1. Ge2PtSe2Te2, sheet: N12-SX electron affinity (EA) 4.35 eV
2. orthorhombic Sn₂Sr₃O₇ (Cmcm, #63): HISS theoretical largest gap near EF 5.406 eV, theoretical energy gap between occupied and unoccupied states 5.406 eV